First-principles data

We ran r2SCAN+rVV10 on Cs4ZnO3 [P21/c] and found that its hole effective mass at 4 degrees from the crystallographic a direction is 10 m_e, its hole effective mass along [010] is 23 m_e and its effective mass of holes at 4° to the ab-plane normal is 29 m_e.